ordered HgSn0.5Ge0.5As2 [#82] was studied in DFT (r2SCAN), where its frequency of the lowest Γ-point optical mode (negative values denote imaginary frequencies) equals 22.34 cm-1.
Within DFT (PBEsol), Ga2At3 [#141] (+1.5% biaxial strain parallel to (110)) is found to have a frequency of the lowest Γ-point optical mode (negative values denote imaginary frequencies) of -26.09 cm-1.
Sc2SbO2 [#139] was studied in hybrid DFT (HSE06), where its frequency of the lowest Γ-point optical mode (negative values denote imaginary frequencies) equals 59.49 cm-1.
AlGa2NP2 [#156] (+1% biaxial strain parallel to (0001)) was studied in DFT (PBEsol), where its frequency of the lowest Γ-point optical mode (negative values denote imaginary frequencies) equals 71.48 cm-1.
Hf2GeN [#194] was studied in SevenNet-0 (machine-learned potential), where its frequency of the lowest Γ-point optical mode (negative values denote imaginary frequencies) equals 42.79 cm-1.
Within DFT (PBEsol), ZnCr2 [#139] (remark: not the ground state; doubtful) is found to have a frequency of the lowest Γ-point optical mode (negative values denote imaginary frequencies) of 88.51 cm-1.
Within DFT (r2SCAN), barium nickelate (BaNiO3) [#186] (uniaxially strained by +1.6% along [1-100]) (remark: doubtful) is found to have a frequency of the lowest Γ-point optical mode (negative values denote imaginary frequencies) of 29.49 cm-1, an average ε_∞ of 5.520 and a static refractive index n(0) averaged over directions of 2.349.
Ga3InAs3N [#6] (uniaxially strained by +3.6% along [001]) was studied in N12, where its frequency of the lowest Γ-point optical mode (negative values denote imaginary frequencies) equals 53.80 cm-1.
Within DFT (PBEsol), V2HfBaO8 [#164] (ε_biax = +2% in the (10-10) plane, all other strains zero) is found to have a frequency of the lowest Γ-point optical mode (negative values denote imaginary frequencies) of -35.79 cm-1, an average ε_∞ of 3.844 and a static refractive index n(0) averaged over directions of 1.961.
Within DFT (PBEsol), CuZrY4 [#123] is found to have a frequency of the lowest Γ-point optical mode (negative values denote imaginary frequencies) of 53.21 cm-1.
Within DFT (r2SCAN), hexagonal barium bromide (uniaxially strained by +1.5% along [1-100]) is found to have a frequency of the lowest Γ-point optical mode (negative values denote imaginary frequencies) of 37.80 cm-1, an average ε_∞ of 3.445 and a static refractive index n(0) averaged over directions of 1.856. As measured, unstrained BaBr2 (Pnma) has a refractive index of 1.75 (single value).
Within PET-OMAD-S+D3(BJ) (machine-learned potential), ordered Cs0.5Rb0.5Se [#26] is found to have a frequency of the lowest Γ-point optical mode (negative values denote imaginary frequencies) of 40.97 cm-1.
V3Fe [Pm-3n] (-2.25% biaxial strain in the (001) plane) was studied in DFT (PBEsol), where its frequency of the lowest Γ-point optical mode (negative values denote imaginary frequencies) equals 178.2 cm-1.
Within DFT (r2SCAN), wurtzite-derived MoZn3N4 (ε_biax = -3% in the (001) plane, all other strains zero) is found to have a frequency of the lowest Γ-point optical mode (negative values denote imaginary frequencies) of 104.4 cm-1, an average ε_∞ of 7.133 and a static refractive index n(0) averaged over directions of 2.671.
Al7In [Fm-3m] was studied in DFT (r2SCAN), where its frequency of the lowest Γ-point optical mode (negative values denote imaginary frequencies) equals 78.94 cm-1.
Within hybrid DFT (HSE06), Zr2Hf [#191] is found to have a frequency of the lowest Γ-point optical mode (negative values denote imaginary frequencies) of 101.8 cm-1.